First-principles data

We ran r2SCAN meta-GGA on an O atom (bonded to 1 In and 2 Ga; to 2 In and 2 Ga without the defect; 2.78 Å from the defect) at interstitial H (charge -1; as a hydroxyl; nearest metals Zn at 2.3 Å, Ga at 2.4 Å, Zn at 2.6 Å, Ga at 2.7 Å and Zn at 2.7 Å) in a-InGaZnO₄ (remark: not checked against measurements; a learned potential made the glass; the structure isn't a minimum in HSE06; it may ionize in a larger cell; metals trap two of the electrons, and in HSE06 such forms are almost never as stable as charge +1; includes a lasting rearrangement of the glass; without the cell's charged background, about 0.2 eV higher per unit of positive charge; with the core hole its sign may differ) and found that its initial-state ΔBE(O 1s) vs. the O mean in the defect-free film is -0.19 eV and its initial-state oxygen 1s core-electron binding energy minus that of the same atom without the defect is -0.09 eV.